{"formula": "Mg2CdPAs", "sg": "P3m1", "case": "biaxial ε_∥ = -1.2%, (0001) plane", "xc": "DFT-PBE", "lowest optical phonon at the zone centre (negative if imaginary) [cm⁻¹]": 109.5}
{"formula": "ScInN2", "sg": "R-3m", "case": "ε_[0001] = +3%, uniaxial", "xc": "DFT-r2SCAN", "lowest optical phonon at the zone centre (negative if imaginary) [cm⁻¹]": 123.3, "mean electronic relative permittivity": 8.255, "long-wavelength refractive index (mean over directions)": 2.873}
{"formula": "Au2Ge2S5", "sg": "P-3m1", "xc": "PET-OMat-S (machine-learned potential)", "volume [Å³ per atom]": 18.7}
{"formula": "Pd2InSb", "sg": "Pmma", "case": "-1% biaxial strain in the (010) plane", "xc": "CHGNet 0.3.0 (machine-learned potential)", "volume [Å³ per atom]": 20.6}
{"formula": "tetragonal SrRuO3", "sg": "I4/mcm", "case": "biaxial ε_∥ = +0.5%, (110) plane", "xc": "DFT-r2SCAN", "strain normal to the (110) plane [%]": -0.305}
{"formula": "LiCdGa2", "sg": "P2/m", "xc": "DFT-r2SCAN", "volume [Å³ per atom]": 17.7}
{"formula": "Ta3SbO10", "sg": "Pmm2", "case": "ε_[001] = +2.4%, uniaxial", "xc": "DFT-PBEsol", "hole mass (harmonic mean over directions) [m_e]": 2.287, "energy relative to the unstrained cell [meV/atom]": 6.443, "uniaxial stress, positive in tension [GPa]": 6.313}
{"formula": "Co2Cr2Nb2O9", "sg": "Cc", "xc": "PBE+U", "net magnetic moment [μB per atom]": 0.93}